{"compound": "α-cristobalite SiO2(101) slab bearing 4.9 single silanols (≡Si-OH) per square nanometer of surface", "system": "band of the Si-O stretch of OH bonded to Hf and Si (one mode per cell) at the reacting site after the step O-HfCl3* + H2O2 → O-HfCl2(OOH)* + HCl (earlier: HfCl4 binds at O-H and loses Cl as HCl), A_cell = 1.6 nm²", "method": "rev-vdW-DF2", "remark": "such values missed their lab check in r2SCAN+rVV10; the product may have lower forms; less sure, as it couples to atoms that were held", "band position (harmonic approximation) [cm-1]": 798}